{"formula": "Nb₅Ir₄Rh(101) slab", "sg": "P4/mmm, No. 123", "case": "11.2 Å film", "xc": "optB88-vdW", "remark": "doubtful: it includes the strain energy of another functional's geometry", "surface energy [J/m2]": 2.9}
{"formula": "Ge3Si2C3", "sg": "Fmm2", "case": "neutral Ge-on-Si antisite, 64-atom cell", "xc": "TASK", "computed widest gap near the Fermi level [eV]": 0.651, "computed gap between filled and empty levels [eV]": 0.651}